First-principles data

Task: estimate the DFT (r2SCAN) result for tetragonal RbKZrCl6 (I-4, tetragonal).
Answer: bulk modulus 13 GPa

Task: estimate the DFT-PBEsol result for Sc5Pt4Sn (P4/mmm).
Answer: bulk modulus 121 GPa